DFT results

compound & symmetry & system & theory & remark & result \\
\hline
double perovskite OsNiBa2O6(110) surface & - & outermost layer 2 O, subsurface Ba2NiOsO2 & r2SCAN & - & outward displacement of the outermost O atoms relative to the slab centre -0.13 Å \\
ZnV8(110) surface & I4/mmm & outermost layer V2Zn, subsurface 3 V & r2SCAN & - & work function 4.40 eV \\
Dy2O3 & Ia-3 & interstitial Ru, in the growth that favours it most & r²SCAN with HSE06 band edges & further charges may be stable & formation energy (charge -2, Fermi level at VBM) 14.76 eV \\
C14 WBe2 & P63/mmc & (10-11) surface, ending in WBe over Be and, on the other side, ending in W over 2 Be & r2SCAN & - & surface energy averaged over both terminations 3.65 J m⁻²; directionally averaged mean tensile surface stress f 2.6 N/m \\
α-Ga4GeO8 & C2/m & (001) surface, ending in O over Ga & r2SCAN & - & γ_surf 1.43 J m⁻² \\
SnTi2(10-10) surface & P6_3/mmc & outermost layer half a plane of Ti, subsurface TiSn & r2SCAN & - & γ_surf 1.75 J m⁻² \\
A15 AuV3(100) surface & - & outermost layer V, subsurface V2Au & r2SCAN & - & work function 3.92 eV \\
ZrO2 (zirconia) & Pca2_1 & Ni at an interstitial site (Ni(i)), in the growth that favours it most & r²SCAN with HSE06 band edges & further charges may be stable & formation energy (charge +4, Fermi level at VBM) -4.69 eV; formation energy (charge +3, Fermi level at VBM) -3.86 eV; formation energy (charge +2, Fermi level at VBM) -2.61 eV; formation energy (charge +1, Fermi level at VBM) -0.12 eV; formation energy (charge 0, Fermi level at VBM) 3.68 eV; formation energy (charge -1, Fermi level at VBM) 8.56 eV \\
V3Te4 & C2/m & (100) surface, ending in half a plane of V over Te & r2SCAN & - & work function 4.16 eV \\
cubic Laves phase yttrium dialuminide(110) surface & - & outermost layer half a plane of Al, subsurface YAl & r2SCAN & - & γ_surf 1.42 J m⁻² \\
rhombohedral lanthanum aluminate & - & O monovacancy (V(O)) & HSE06 & further charges may be stable & (+2/+1) thermodynamic transition level above the valence band edge 3.55 eV; (+2/+1) thermodynamic transition level below the conduction band edge 1.89 eV; (+1/0) thermodynamic transition level above the valence band edge 3.93 eV; (+1/0) thermodynamic transition level below the conduction band edge 1.50 eV \\
KBOF2 & P21/c & F on O's site, site 4e at 0.2 0.14 0.3 & r²SCAN with HSE06 band edges & - & (+1/-1) thermodynamic transition level above the valence band edge 5.76 eV; (+1/-1) thermodynamic transition level below the conduction band edge 2.35 eV \\
V5Ge3(0001) surface & P6_3/mcm & outermost layer half a plane of V, subsurface V3Ge3 & r2SCAN & - & outward displacement of the outermost V atoms relative to the slab centre -0.09 Å \\
Rb2S3 (rubidium trisulfide) & Cmc2_1 & (010) facet, outermost layer Rb, subsurface Rb and 2 S, from the bulk band edges & r²SCAN+rVV10 & - & ionisation energy 3.05 eV \\
defect-spinel aluminum sulfide(110) surface & - & outermost layer half a plane of Al, subsurface Al3S6 & r2SCAN & - & outward displacement of the outermost Al atoms relative to the slab centre -1.60 Å \\
Ba3Sb2S7 & C2/c & substitutional N on the S site (N(S)), site 8f at 0.05 0.25 0.18, in the growth that favours it most & r²SCAN+rVV10 with HSE06 band edges & - & formation energy with the Fermi level at midgap 3.07 eV \\
PtSrSbO6(10-10) surface & P312 & outermost layer Sb, subsurface 2 O & r2SCAN & - & work function 5.93 eV \\
tetragonal perovskite strontium tantalum oxynitride(110) surface & - & outermost layer O, subsurface Ta2N2, from the bulk band edges & r2SCAN & - & E_vac − E_CBM 4.28 eV \\
χ-Co3W & - & single palladium impurity atom & r2SCAN & it replaces Co; with a chemical potential of 0.0 eV for the replaced atom & dissolution energy from the elemental solute 0.28 eV \\
Ru2CaGe2 & I4/mmm & dilute substitutional B on the Ge site (B(Ge)) & r2SCAN & - & solution energy referenced to the solute chemical potential at saturation 0.44 eV; volume change -4.5 Å³ per solute atom \\
Bi4Se3S3 & Pmc2_1 & substitutional F on the Se site (F(Se)), site 2a at 0 0.05 0.71 & DD-RSH-CAM & - & (+1/0) thermodynamic transition level above the valence band edge 1.61 eV; (+1/0) thermodynamic transition level below the conduction band edge 0.00 eV \\
B19 MoRh & Pmma & (001) surface, ending in Rh over Mo & r2SCAN & - & work function 4.81 eV \\
LaIr4B4 & P42/n & (100) surface, ending in Ir over IrB and, on the other side, ending in La over Ir & r2SCAN & - & surface energy averaged over both terminations 1.87 J m⁻²; directionally averaged mean tensile surface stress f -0.6 N/m \\
SrP2O6 (strontium metaphosphate) & P2_1/c & (011) facet, outermost layer half a plane of O, subsurface O, PO, half a plane of O and O & r2SCAN & - & position of filled surface states above the valence band edge 1.62 eV; direction-averaged surface stress (tensile positive) 0.3 N/m \\